Calculated properties

## amorphous Ga-Zn-O with Ga:Zn = 2:1, Zn atom (bonded to 4 O; to 6 O without the defect; 2.45 Å from the defect) at an O vacancy holding one H (charge +1; as H on metal; the missing O was bonded to 2 Ga and 2 Zn; nearest metals Ga at 1.7 Å, Ga at 2.2 Å, Zn at 2.5 Å, Zn at 2.5 Å and Zn at 2.9 Å)
LAK on r2SCAN geometries results
remark: such values missed their lab check; a learned potential made the glass; the sign means little, as η is near 1
⁶⁷Zn NQCC (C_Q): -27.4 MHz

## a-InGaZnO (In:Ga:Zn = 1:1:4), Zn atom (bonded to 5 O at 1.98 to 2.16 Å), sample 5, generated by quenching, no defect introduced
LAK on r2SCAN geometries results
remark: such values missed their lab check; a learned potential made the glass
⁶⁷Zn NQCC (C_Q): -12.1 MHz

## amorphous Ga-Zn oxide (Ga:Zn = 1:5), Zn atom (bonded to 4 O; 3.22 Å from the defect) at an O vacancy (charge 0; the missing O was bonded to 1 Ga and 2 Zn; nearest metals Zn at 1.6 Å, Zn at 1.6 Å, Ga at 2.4 Å, Zn at 2.7 Å and Zn at 2.8 Å)
HSE06 on r2SCAN geometries results
remark: such values missed their lab check; a learned potential made the glass; the sign means little, as η is near 1
⁶⁷Zn NQCC (C_Q): 8.9 MHz

## amorphous In-Zn oxide (In:Zn = 5:1), Zn atom (bonded to 4 O at 1.92 to 2.07 Å), defect-free, quenched sample 6
LAK on r2SCAN geometries results
remark: such values missed their lab check; a learned potential made the glass
⁶⁷Zn NQCC (C_Q): -23.2 MHz

## amorphous In-Ga-Zn oxide (In:Ga:Zn = 5:1:3), Zn atom (bonded to 4 O and 1 H; to 4 O without the defect; 2.03 Å from the defect) at two interstitial H from a split H2 (charge 0; as one H on metal and a hydroxyl; the metals nearest to either H are Zn at 1.7 Å, Zn at 2.0 Å, In at 2.5 Å, In at 2.6 Å and In at 2.6 Å)
HSE06 on r2SCAN geometries results
remark: such values missed their lab check; a learned potential made the glass
⁶⁷Zn NQCC (C_Q): 14.6 MHz

## amorphous In-Zn oxide (In:Zn = 1:2), Zn atom (bonded to 5 O; to 4 O without the defect; 2.23 Å from the defect) at interstitial H (charge -1; as a hydroxyl; nearest metals Zn at 2.2 Å, Zn at 2.4 Å, Zn at 2.5 Å, In at 2.7 Å and In at 2.7 Å)
r²SCAN results
remark: such values missed their lab check; a learned potential made the glass; metals trap two of the electrons, and in HSE06 such forms are almost never as stable as charge +1; includes a lasting rearrangement of the glass
⁶⁷Zn NQCC (C_Q): 20.5 MHz
electric field gradient asymmetry parameter: 0.78

## amorphous In-Zn-O with In:Zn = 1:5, Zn atom (bonded to 4 O at 1.96 to 2.19 Å), sample 6, generated by quenching, no defect introduced
r2SCAN with semicore states results
remark: such values missed their lab check; a learned potential made the glass
⁶⁷Zn NQCC (C_Q): -16.0 MHz

## amorphous In-Zn-O with In:Zn = 1:3, Zn atom (bonded to 4 O and 1 H; to 4 O without the defect; 1.71 Å from the defect) at an O vacancy with one H 2.1 Å away (charge -1; as H on metal; the missing O was bonded to 2 In and 2 Zn; the metals nearest to the vacant site are Zn at 1.7 Å, In at 2.0 Å, Zn at 2.3 Å, In at 2.6 Å and Zn at 2.6 Å)
r²SCAN results
remark: such values missed their lab check; a learned potential made the glass; it may ionize in a larger cell; metals trap two of the electrons, and in HSE06 such forms are almost never as stable as charge +1
⁶⁷Zn NQCC (C_Q): 25.6 MHz
electric field gradient asymmetry parameter: 0.32

## amorphous Ga-Zn-O with Ga:Zn = 1:2, Zn atom (bonded to 4 O; 3.97 Å from the defect) at an O vacancy holding one H (charge -1; as H on metal; the missing O was bonded to 1 Ga and 2 Zn; nearest metals Zn at 1.4 Å, Ga at 1.6 Å, Zn at 2.3 Å, Zn at 3.2 Å and Zn at 3.3 Å)
HSE06 on r2SCAN geometries results
remark: such values missed their lab check; a learned potential made the glass; metals trap two of the electrons, and in HSE06 such forms are almost never as stable as charge +1
⁶⁷Zn NQCC (C_Q): 21.5 MHz

## a-InGaZnO (In:Ga:Zn = 1:3:6), Zn atom (bonded to 4 O; 3.97 Å from the defect) at an O vacancy (charge 0; the missing O was bonded to 1 Ga and 2 Zn; nearest metals Zn at 1.3 Å, Ga at 1.6 Å, Ga at 2.8 Å, Zn at 2.9 Å and Zn at 3.4 Å)
HSE06 on r2SCAN geometries results
remark: such values missed their lab check; a learned potential made the glass
⁶⁷Zn NQCC (C_Q): 46.8 MHz

## a-InGaZnO (In:Ga:Zn = 2:1:3), Zn atom (neighbours O at 1.91, 1.95, 2.12, 2.24 and 2.31 Å; nearest metal Zn at 2.67 Å; 3.49 Å from the defect) at an O vacancy (charge +2; the missing O was bonded to 3 In and 1 Zn; nearest metals In at 2.3 Å, In at 2.3 Å, In at 2.4 Å, Zn at 2.8 Å and Zn at 3.3 Å)
HSE06 on r2SCAN geometries results
remark: such values missed their lab check; a learned potential made the glass
⁶⁷Zn NQCC (C_Q): -16.5 MHz
electric field gradient asymmetry parameter: 0.57

## amorphous Ga-Zn oxide (Ga:Zn = 1:1), Zn atom (bonded to 4 O; 3.75 Å from the defect) at interstitial H (charge +1; as a hydroxyl; nearest metals Ga at 2.3 Å, Ga at 2.3 Å, Zn at 2.4 Å, Ga at 2.7 Å and Zn at 3.0 Å)
HSE06 on r2SCAN geometries results
remark: such values missed their lab check; a learned potential made the glass; includes a lasting rearrangement of the glass
⁶⁷Zn NQCC (C_Q): 20.5 MHz

## amorphous In-Ga-Zn oxide (In:Ga:Zn = 1:1:2), Zn atom (bonded to 4 O at 1.83 to 2.34 Å), defect-free, quenched sample 7
LAK on r2SCAN geometries results
remark: such values missed their lab check; a learned potential made the glass
⁶⁷Zn NQCC (C_Q): 42.4 MHz

## low-density amorphous InGaZnO4 (4.75 g/cm³), Zn atom (bonded to 3 O and 1 H; to 4 O without the defect; 1.87 Å from the defect) at an O vacancy holding two H (charge 0; as two H on metals; the missing O was bonded to 1 In and 3 Zn; nearest metals Zn at 1.8 Å, In at 1.9 Å, Zn at 2.0 Å, Zn at 3.2 Å and Zn at 3.2 Å)
HSE06 on r2SCAN geometries results
remark: such values missed their lab check; a learned potential made the glass; includes a lasting rearrangement of the glass
⁶⁷Zn NQCC (C_Q): -35.6 MHz

## amorphous In-Zn oxide (In:Zn = 2:1), Zn atom (bonded to 4 O; 3.61 Å from the defect) at interstitial H (charge -1; as H on metal; nearest metals Zn at 1.8 Å, In at 1.9 Å, Zn at 2.3 Å, Zn at 2.9 Å and In at 3.5 Å)
LAK on r2SCAN geometries results
remark: such values missed their lab check; a learned potential made the glass; usually not the lowest form at this charge; the sign means little, as η is near 1
⁶⁷Zn NQCC (C_Q): -20.7 MHz

## amorphous In-Ga-Zn oxide (In:Ga:Zn = 1:3:2), Zn atom (bonded to 4 O at 1.91 to 2.12 Å), defect-free, quenched sample 6
r2SCAN with semicore states results
remark: such values missed their lab check; a learned potential made the glass
⁶⁷Zn NQCC (C_Q): 23.1 MHz

## a-InGaZnO (In:Ga:Zn = 1:2:1), Zn atom (bonded to 4 O; 3.30 Å from the defect) at an O vacancy (charge +2; the missing O was bonded to 2 Ga and 1 Zn; nearest metals Ga at 1.9 Å, Zn at 2.3 Å, Ga at 2.6 Å, Zn at 3.2 Å and Zn at 3.2 Å)
HSE06 on r2SCAN geometries results
remark: such values missed their lab check; a learned potential made the glass
⁶⁷Zn NQCC (C_Q): -8.5 MHz

## a-InGaZnO (In:Ga:Zn = 5:1:6), Zn atom (bonded to 4 O; 3.91 Å from the defect) at interstitial H (charge +1; as a hydroxyl; nearest metals Ga at 2.6 Å, In at 2.7 Å, In at 2.8 Å, In at 2.9 Å and Zn at 3.3 Å)
LAK on r2SCAN geometries results
remark: such values missed their lab check; a learned potential made the glass
⁶⁷Zn NQCC (C_Q): 19.7 MHz